| compound | space group | system | theory | remark | result | expt. |
|---|---|---|---|---|---|---|
| alpha'-Sr2SiO4 | Pnma | (011) surface | DFT-r2SCAN | - | surface energy 0.9 J/m2 | - |
| Ge4Te3S | Pmn21 | - | r²SCAN+rVV10 | - | theoretical band gap 0.5 eV | - |
| Ti₂Pt | I4/mmm | - | DFT-r2SCAN | - | density 10.15 g/cm³; energy above competing phases 52 meV/atom; cohesive energy 5.76 eV/atom; states at Fermi level 0.52 per eV per atom | - |
| monoclinic gadolinium oxyorthosilicate | - | - | Boltzmann equation in the hybrid HSE06 | without scattering by spins | ratio of the best direction's lattice thermal conductivity to the worst's at 300 K by the Boltzmann equation in HSE06 1.20; lattice thermal conductivity in its worst direction at 300 K by the Boltzmann equation in HSE06 1.87 W/(m K); mean lattice thermal conductivity in HSE06 at 300 K 2.06 W/(m K) | thermal conductivity = 3 W/(m K) (monoclinic P, single crystal) |
| clinopyroxene CaZnGe₂O₆ | C2/c | - | DFT-HSE06 | - | net moment 0.0 μB/atom | - |
| SrMgCl₄ | P2/c | - | DFT-r2SCAN | - | bulk modulus 34 GPa | - |
| Ca₂VO₃ | P-3m1 | temperature: 300 | Boltzmann equation in PET-OMat, on a structure that the potential relaxed and DFT didn't | - | mean lattice thermal conductivity at 300 K by the Boltzmann equation in a learned potential 18.40 W/(m K); lattice thermal conductivity in its best direction at 300 K by the Boltzmann equation in a learned potential 20.60 W/(m K); lattice thermal conductivity in its worst direction at 300 K by the Boltzmann equation in a learned potential 14.02 W/(m K); ratio of the best direction's lattice thermal conductivity to the worst's at 300 K by the Boltzmann equation in a learned potential 1.47; mean lattice thermal conductivity with one isotope of each element at 300 K by the Boltzmann equation in a learned potential 18.92 W/(m K); mean width of the phonons, as a share of their frequency, at 300 K by the Boltzmann equation in a learned potential 1.07 % | - |
| Sr₄LaO(BO₃)₃(0 1 0) slab | Cm | - | DFT-r2SCAN | perhaps lowered by a distortion | surface energy 1.9 J/m2 | - |
| KMn₃O₆ | Cm | temperature: 300 | r²SCAN+U | - | share of the heat-carrying phonons' scattering that is by four-phonon collisions at 300 K by the Boltzmann equation in r2SCAN+U 8.2 %; free path beyond which half of the heat is carried at 300 K by the Boltzmann equation in r2SCAN+U 16.8 nm | - |
| CdAs2O6 | P-31m | - | DFT-r2SCAN | - | net moment 0.0 μB/atom | - |
| D019 Ti₃In | P6₃/mmc | - | DFT-r2SCAN | - | chroma C* 3; lightness L* 77; redness a* 2; yellowness b* 1; least plasma energy over polarisations 1.57 eV; ratio of the second-greatest to the greatest of the three principal plasma energies 0.95 | - |
| layered hexagonal MgMoN₂ | - | - | a thermal average over PBEsol's bands (fitted to HSE06's, with spin-orbit coupling) | - | electrons' conductivity mass 0.55 mₑ | - |